1. CsRbTe2O2F10 in P1: r²SCAN ΔHf -2.26 eV per atom